DFT results

crystal & symmetry & case & method & phonon frequency below which 50% of the heat is carried [cm^-1] & phonon frequency below which 90% of the heat is carried [cm^-1] \\
\hline
diopside (CaMgSi$_2$O$_6$) & C2/c & at 600 K & DFT-r2SCAN & 105 & 461 \\